| Formula | Space group | Case | Functional | Remark | Result |
|---|---|---|---|---|---|
| In2AgSb | Amm2, No. 38 | cell parameters taken from In2AuSb | DFT-HSE06 | doubtful | electronic DOS in a window of about ±0.2 eV centered on the Fermi energy 0.270 states/eV per atom |
| Co2Si3 | P-3m1, No. 164 | - | GAM | - | electronic DOS in a window of about ±0.2 eV centered on the Fermi energy 0.335 states/eV per atom |
| In6TeSe2S3 | P3m1 | -3% uniaxial strain along [11-20], other dimensions held | HSE06+D3 | - | theoretical E_g^dir 0.557 eV; ΔE vs. the undeformed cell 6.340 meV/atom; uniaxial stress (tension positive) -2.340 GPa |
| ordered Sn1.5Si1.5N4 | C2, No. 5 | +1% axial strain in the [001] direction | DFT-HSE06 | - | distance from Si to its farthest first-shell neighbor 1.803 Å; mean ε_trans -0.367 % |